Computed values

1. Si2C (space group P2/m), (110) surface, 7.7 Å film: MACE-MPA-0 (machine-learned potential) surface energy 1.19 J m-2